Computed values

compound  symmetry  case  method  remark  result
BiMg2SbSr2  I4mm  periodic 1/1 multilayer  r²SCAN  -  average volume per atom 31 Å3/atom
CuFe3Sb4Te4  Pm  -  SevenNet-0 (machine-learned potential)  not the ground state; doubtful: it relaxed to a cell whose proportions differ from the given one's by over 8%  heat of formation 0.1 eV atom⁻¹
Mg2Ag3In  P-3m1  -  GGA-PBEsol  -  average volume per atom 18 Å3/atom
AlCuV  P4/nmm  -  optB88-vdW  doubtful: it includes the strain energy of another functional's geometry  heat of formation -0.2 eV atom⁻¹
ordered InSe0.5S0.5  P4/nmm  periodic 4/4 multilayer  SG4  -  calculated VBM–CBM gap 0.0 eV
HfPtCo2Ni2  Imm2  3 + 3 superlattice  GGA-PBEsol  -  electronic DOS in a window of about ±0.4 eV centered on the Fermi energy 1.217 states/eV per atom; spin polarization P close to the Fermi level -45.74 %; maximum local spin moment 1.411 μB
Mg3S2Se2Zn  Cmm2  periodic 1/1 multilayer  WC  -  absorption edge at α = 10 μm⁻¹ 3.455 eV; R at 589 nm 18.82 %; n at 589 nm 2.533; imaginary part of the refractive index at 589 nm 0.001; n at 193 nm 2.205; imaginary part of the refractive index at 193 nm 1.622
C2Fe3Ni3  P321  periodic 1/1 multilayer  GGA-PBEsol  -  calculated VBM–CBM gap 0.0 eV
Ta2Co  I4/mcm  -  r²SCAN  -  heat of formation -0.2 eV atom⁻¹
W2IrPt  P2/m  2 + 2 superlattice  r2SCAN-L  -  electronic DOS in a window of about ±0.4 eV centered on the Fermi energy 0.528 states/eV per atom
MnTiW2  P4/nmm  -  GGA-PBEsol  -  heat of formation -0.1 eV atom⁻¹
AuNi2Pd2  Pmmm  periodic 1/1 multilayer  GGA-PBEsol  -  average volume per atom 14 Å3/atom
Cd5SSeTe4Zn  P3m1  periodic 1/1 multilayer  SCAN+rVV10  -  reciprocal of the direction-averaged inverse hole effective mass 0.240 m₀
InNY  P3m1  periodic 2/2 multilayer  r²SCAN  -  heat of formation -0.7 eV atom⁻¹
CsBiS2  R3m  -  HSE  -  unit-cell edge length a 4.167 Å; c-axis length 24.40 Å; crystallographic density D_x 5.512 g/cm³; average nearest-neighbor distance ⟨d_NN⟩ 3.006 Å; average distance from Bi to its 6 nearest neighbors 2.856 Å
NaSe2Tb  R-3m  -  TASK  -  maximum local spin moment 5.810 μB